First-principles data

monoclinic CrWY2C3 in Cm by r2SCAN => net spin moment 0.13 μB/atom
rhombohedral Mn3HgI8 in R-3m by r²SCAN+U+rVV10 => net spin moment 0.00 μB/atom
triclinic Ti3Eu4LiO12 in P-1 by r2SCAN => net spin moment 1.25 μB/atom
ScFeSi in Pnma by r2SCAN => net spin moment 0.00 μB/atom
monoclinic Ga3Co4Sc2 in C2/m by r2SCAN => net spin moment 0.00 μB/atom
TiZn5 in Immm by r2SCAN => net spin moment 0.00 μB/atom
orthorhombic CrHfP in Pnma by r2SCAN => net spin moment 0.00 μB/atom
InPuSn2Br8 in P2/m by r²SCAN+rVV10 => net spin moment 0.42 μB/atom
monoclinic Pa2Li3NaSe6 in C2/m by r2SCAN => net spin moment 0.00 μB/atom
orthorhombic Al2MnU in Cmcm by r2SCAN => net spin moment 0.29 μB/atom
Tl3Pu3SnS8 in R-3m by r²SCAN+rVV10 => net spin moment 0.00 μB/atom
tetragonal AuMn2MgN in P4/mmm by r2SCAN => net spin moment 0.00 μB/atom
orthorhombic OsY3O7 in C2221 by r2SCAN => net spin moment 0.00 μB/atom
monoclinic Zn3CoSc6 in P21/m by r2SCAN => net spin moment 0.07 μB/atom
monoclinic VFeTe3 in P21/m by r²SCAN+rVV10 => net spin moment 0.00 μB/atom
tetragonal Al2MgSc6 in P42/mnm by r2SCAN => net spin moment 0.29 μB/atom
monoclinic In5V2Ti4 in P2/m by r2SCAN => net spin moment 0.00 μB/atom
CoRhZnAl in F-43m by r2SCAN => net spin moment 0.00 μB/atom
Ti3V2W(PO4)6 in R3 by r²SCAN+U => net spin moment 0.11 μB/atom
Sc5In4 in P63/mcm by r2SCAN => net spin moment 0.11 μB/atom
trigonal MnNaCs2I6 in P-3m1 by r²SCAN+U+rVV10 => net spin moment 0.40 μB/atom
NaAgCuF5 in P-1 by r²SCAN+U => net spin moment 0.00 μB/atom
trigonal Zn2LiK3F9 in P-3m1 by r2SCAN => net spin moment 0.07 μB/atom
CuAl2-type iron distannide by r2SCAN => net spin moment 0.00 μB/atom